First-principles data

We ran rVV10 on the neutral point defect V_At (2-fold site) in triclinic HfAt4 in P-1, triclinic (in the hafnium-rich limit, using a cell of 30 atoms) and found that its formation energy is 1.7 eV.
We ran HSE06 on the neutral point defect V_Te in tetragonal CuGa2Te4 in P-42m, tetragonal (relative to the pure elements, supercell of 28 atoms) (remark: doubtful: it includes the strain energy of another functional's geometry) and found that its formation energy is 0.9 eV.
We ran PET-OMAD-S+D3(BJ) (machine-learned potential) on the neutral point defect V_Ga (site 5 of 5) in trigonal In3Ga5Se6S2 in P3m1, trigonal (relative to the pure elements, supercell of 48 atoms) and found that its formation energy is 2.4 eV.
When the neutral point defect V_Br in trigonal HgBr2 in P-3m1, trigonal (in the bromine-rich limit, using a cell of 27 atoms) is calculated with vdW-DF2 (remark: doubtful: it includes the strain energy of another functional's geometry), the formation energy is 1.9 eV.
When the neutral point defect Al_Pt in hexagonal Ca2PtAl3 in P63/mmc, hexagonal (relative to the pure elements, supercell of 36 atoms) is calculated with MS-PBEl (remark: doubtful: it includes the strain energy of another functional's geometry), the formation energy is 2.4 eV.
When the neutral point defect V_Pd in trigonal Ca2Pd6Sn in P-3, trigonal (relative to the pure elements, supercell of 27 atoms) is calculated with r²SCAN, the formation energy is 1.3 eV.
We ran SCAN+rVV10 on the neutral point defect V_Mg (11-fold site) in monoclinic Mg5Sn2 in C2/c, monoclinic (in the magnesium-rich limit, using a cell of 28 atoms) (remark: doubtful: it includes the strain energy of another functional's geometry) and found that its formation energy is 0.5 eV.
When a neutral Mo vacancy in Ta2Mo in P-3m1 (36-atom cell, Ta-rich) is calculated with r2SCAN+SOC (remark: doubtful: it includes the strain energy of another functional's geometry), the formation energy is 3.5 eV.
When the neutral point defect V_Ta (site 1 of 2) in monoclinic CrTiTaC3 in Cm, monoclinic (relative to the pure elements, supercell of 24 atoms) is calculated with HSE06 (remark: doubtful: it includes the strain energy of another functional's geometry), the formation energy is 8.1 eV.
We ran r2SCAN+D3(BJ) on the neutral point defect Sc_Pt (5-fold site) in tetragonal Sc2Pt3CuSi4 in P-4m2, tetragonal (relative to the pure elements, supercell of 40 atoms) (remark: doubtful: it includes the strain energy of another functional's geometry) and found that its formation energy is 3.1 eV.
We ran r²SCAN on a neutral Zr vacancy in ZrTi3C2S2 in P3m1 (32-atom cell, from the pure elements) and found that its formation energy is 4.4 eV.
When the neutral point defect Al_In in orthorhombic In2Al5Sb7 in Imm2, orthorhombic (relative to the pure elements, supercell of 28 atoms) is calculated with PBEsol, the formation energy is -0.1 eV.
When the neutral point defect V_O (site 3 of 3) in monoclinic Sc5NO5 in C2/m, monoclinic (relative to the pure elements, supercell of 33 atoms) is calculated with HSE06 (remark: doubtful: it includes the strain energy of another functional's geometry), the formation energy is 6.6 eV.
We ran SevenNet-l3i5 (machine-learned potential) on the neutral point defect B_i in hexagonal Nb2GaN in P63/mmc, hexagonal (relative to the pure elements, supercell of 32 atoms) and found that its formation energy is 0.2 eV.
We ran PET-OMat-S (machine-learned potential) on the neutral point defect Y_Zn in orthorhombic YInZnS3 in Cmcm, orthorhombic (relative to the pure elements, supercell of 36 atoms) (remark: doubtful: the cell's symmetry or starting geometry may have kept it from a lower structure) and found that its formation energy is -1.0 eV.
We ran PET-OMat-S (machine-learned potential) on a neutral Cu interstitial in CdHgTe2 in P3121 (36-atom cell, from the pure elements) and found that its formation energy is 0.7 eV.